| crystal | space group | case | method | remark | surface energy [J/m2] |
|---|---|---|---|---|---|
| FeCo₂ | P6̄m2 | (112̄0) face, 6.1 Å film | DFT (r2SCAN) | doubtful: it includes the strain energy of another functional's geometry | 2.0 |